compound; symmetry; system; theory; remark; result
Nb2N; P-31m; H migration by the interstitial mechanism, at the highest saddle for diffusion in three dimensions, H next to 4 Nb and 3 N; r2SCAN; rough, from a coarse k-mesh; relaxation volume 2.4 Å³
Al; Fm-3m; Mo on Al's site; r2SCAN; the same calculation in PBEsol missed its lab check; "relaxation volume -2.8 Å³; slope of the formation energy with tensile biaxial strain in the (111) plane 19 meV/%; slope of the formation energy with tensile strain under uniaxial stress along [100] 6 meV/%"
khatyrkite (CuAl₂); -; Ga replacing Al; RPBE; not checked against measurements; "relaxation volume 1.1 Å³; slope of the formation energy with tensile biaxial strain in the (001) plane -8 meV/%; slope of the formation energy with tensile strain under uniaxial stress along [100] -3 meV/%"
fluorite-type CoSi2; Fm-3m; Ag on Co's site; RPBE; not checked against measurements; "relaxation volume 12.5 Å³; slope of the formation energy with tensile biaxial strain in the (001) plane -100 meV/%; slope of the formation energy with tensile strain under uniaxial stress along [100] -31 meV/%"
corundum (Al₂O₃); -; vacant O site neighboring Cl replacing O, lowest formation energy configuration for each q; HSE06; not checked against measurements; relaxation volume (charge 0) 13.9 Å³
face-centered cubic Pt; -; substitutional Zr atom; RPBE; the same calculation in PBEsol missed its lab check; "relaxation volume 4.3 Å³; slope of the formation energy with tensile biaxial strain in the (111) plane -46 meV/%; slope of the formation energy with tensile strain under uniaxial stress along [100] -11 meV/%"
diamond cubic Si; Fd3̄m, cubic; substitutional In atom neighboring a substitutional Ga atom, lowest formation energy configuration for each q; r2SCAN; -; "relaxation volume (charge 0) 15.0 Å³; slope of the formation energy with tensile biaxial strain in the (001) plane (charge 0) -115 meV/%; slope of the formation energy with tensile strain under uniaxial stress along [110] (charge 0, minimum over orientations) -103 meV/%; slope of the formation energy with tensile strain under uniaxial stress along [110] (charge 0, maximum over orientations) -5 meV/%"
zinc-blende Si₀.₅Ge₀.₅; F4̄3m, cubic; Cd replacing Si, alloy with ordered site occupancies, energetically preferred defect structure taken separately for each charge; r2SCAN; "the spin is unsure; not checked against measurements"; "relaxation volume (charge 0) 11.4 Å³; slope of the formation energy with tensile biaxial strain in the (001) plane (charge 0) -78 meV/%; slope of the formation energy with tensile strain under uniaxial stress along [110] (charge 0, minimum over orientations) -64 meV/%; slope of the formation energy with tensile strain under uniaxial stress along [110] (charge 0, maximum over orientations) -11 meV/%"
C; Fd3̄m, cubic; lattice vacancy neighboring a substitutional Si atom, lowest formation energy configuration for each q; r2SCAN; -; "relaxation volume (charge 0) 3.2 Å³; slope of the formation energy with tensile biaxial strain in the (001) plane (charge 0) -159 meV/%; slope of the formation energy with tensile strain under uniaxial stress along [110] (charge 0, minimum over orientations) -221 meV/%; slope of the formation energy with tensile strain under uniaxial stress along [110] (charge 0, maximum over orientations) 64 meV/%"
Hf; P6₃/mmc, hexagonal; interstitial O (Oᵢ) diffusion, highest-energy TS for 3D migration, O neighbors: 3 Hf; r2SCAN; rough, from a coarse k-mesh; relaxation volume 10.7 Å³
ferroelectric orthorhombic HfO₂; -; W interstitial defect, in the lowest-energy configuration along its migration path; r2SCAN; not checked against measurements; "relaxation volume (charge +2, Fermi level at the valence band top) 16.6 Å³; relaxation volume (charge +2, Fermi level at the conduction band bottom) 20.2 Å³"
4H-SiC; -; Ir replacing Si, lowest formation energy configuration for each q; HSE06; not checked against measurements; "relaxation volume (charge -1, Fermi level at the valence band top) 6.8 Å³; relaxation volume (charge -1, Fermi level at the conduction band bottom) 6.4 Å³; slope of the formation energy with tensile biaxial strain in the (001) plane (charge -1, Fermi level at the valence band top) -115 meV/%; slope of the formation energy with tensile strain under uniaxial stress along [100] (charge -1, Fermi level at the valence band top, minimum over orientations) -84 meV/%; slope of the formation energy with tensile strain under uniaxial stress along [100] (charge -1, Fermi level at the valence band top, maximum over orientations) -26 meV/%"
TiSi; Pnma; Pt on Ti's site; r2SCAN; -; "relaxation volume (192-site supercell) 0.2 Å³; distance from the defect atom to the nearest Si atom 2.48 Å; displacement of the Pt defect atom from the center of its site 0.10 Å; Bader charge of the Pt defect atom -1.06 e"
Ni; Fm3̄m, cubic; substitutional Zr atom; RPBE; this method missed its lab check; "relaxation volume 9.9 Å³; slope of the formation energy with tensile biaxial strain in the (111) plane -157 meV/%; slope of the formation energy with tensile strain under uniaxial stress along [100] -32 meV/%"
wurtzite GaN; -; Be replacing Ga, lowest formation energy configuration for each q; r2SCAN; not checked against measurements; "relaxation volume (charge -1, Fermi level at the valence band top) -7.1 Å³; relaxation volume (charge -1, Fermi level at the conduction band bottom) -12.8 Å³; slope of the formation energy with tensile biaxial strain in the (001) plane (charge -1, Fermi level at the valence band top) 163 meV/%; slope of the formation energy with tensile strain under uniaxial stress along [100] (charge -1, Fermi level at the valence band top) 55 meV/%"
rock-salt MgO; -; Li interstitial defect, in the lowest-energy configuration along its migration path; PBEsol; not checked against measurements; "relaxation volume (charge +1, Fermi level at the valence band top) 9.2 Å³; relaxation volume (charge +1, Fermi level at the conduction band bottom) 18.9 Å³"
w-AlN; -; vacant N site neighboring Ge replacing Al, lowest formation energy configuration for each q; HSE06; not checked against measurements; "relaxation volume (charge 0) 1.6 Å³; slope of the formation energy with tensile biaxial strain in the (001) plane (charge 0) 184 meV/%; slope of the formation energy with tensile strain under uniaxial stress along [100] (charge 0) 65 meV/%"
alpha-BeO; -; P interstitial defect, in the lowest-energy configuration along its migration path; r2SCAN; "a rival form or path lies close; not checked against measurements"; "relaxation volume (charge -1, Fermi level at the valence band top) 25.3 Å³; relaxation volume (charge -1, Fermi level at the conduction band bottom) 17.4 Å³"
zinc-blende AlAs; -; Ge replacing Al, lowest formation energy configuration for each q; r2SCAN; not checked against measurements; "relaxation volume (charge 0) 5.2 Å³; slope of the formation energy with tensile biaxial strain in the (001) plane (charge 0) -26 meV/%; slope of the formation energy with tensile strain under uniaxial stress along [110] (charge 0) -13 meV/%"
beta-Ga2O3; C2/m; C on O's site next to a vacancy of O, in its lowest form at each charge; HSE06; not checked against measurements; "relaxation volume (charge -2, Fermi level at the valence band top) 9.1 Å³; relaxation volume (charge -2, Fermi level at the conduction band bottom) -5.7 Å³; slope of the formation energy with tensile biaxial strain in the (001) plane (charge -2, Fermi level at the valence band top) -112 meV/%; slope of the formation energy with tensile strain under uniaxial stress along [100] (charge -2, Fermi level at the valence band top) -104 meV/%"
baddeleyite (ZrO₂); -; native Zr interstitial, lowest formation energy configuration for each q; HSE06; "a doubtful state; not checked against measurements"; "relaxation volume (charge +4, Fermi level at the valence band top) 21.7 Å³; relaxation volume (charge +4, Fermi level at the conduction band bottom) 19.4 Å³; slope of the formation energy with tensile biaxial strain in the (001) plane (charge +4, Fermi level at the valence band top) -181 meV/%; slope of the formation energy with tensile strain under uniaxial stress along [100] (charge +4, Fermi level at the valence band top) -17 meV/%"
alpha-Ti; -; lattice vacancy neighboring a substitutional W atom, in the lowest-energy configuration along its migration path; PBEsol; "a rival form or path lies close; this method missed its lab check"; relaxation volume -8.9 Å³
alpha-quartz SiO₂; P3₂21, trigonal; F replacing O neighboring As replacing Si, lowest formation energy configuration for each q; r2SCAN; not checked against measurements; "relaxation volume (charge -2, Fermi level at the valence band top) 10.6 Å³; relaxation volume (charge -2, Fermi level at the conduction band bottom) -19.2 Å³; slope of the formation energy with tensile biaxial strain in the (001) plane (charge -2, Fermi level at the valence band top) -80 meV/%; slope of the formation energy with tensile strain under uniaxial stress along [100] (charge -2, Fermi level at the valence band top, minimum over orientations) -62 meV/%; slope of the formation energy with tensile strain under uniaxial stress along [100] (charge -2, Fermi level at the valence band top, maximum over orientations) 5 meV/%"
zinc-blende ZnS; F-43m; vacancy of S, in its lowest form at each charge; DD-r²SCAN; not checked against measurements; "relaxation volume (charge -1, Fermi level at the valence band top) -23.7 Å³; relaxation volume (charge -1, Fermi level at the conduction band bottom) -33.6 Å³; slope of the formation energy with tensile biaxial strain in the (001) plane (charge -1, Fermi level at the valence band top, minimum over orientations) 56 meV/%; slope of the formation energy with tensile biaxial strain in the (001) plane (charge -1, Fermi level at the valence band top, maximum over orientations) 172 meV/%; slope of the formation energy with tensile strain under uniaxial stress along [110] (charge -1, Fermi level at the valence band top, minimum over orientations) 29 meV/%; slope of the formation energy with tensile strain under uniaxial stress along [110] (charge -1, Fermi level at the valence band top, maximum over orientations) 88 meV/%"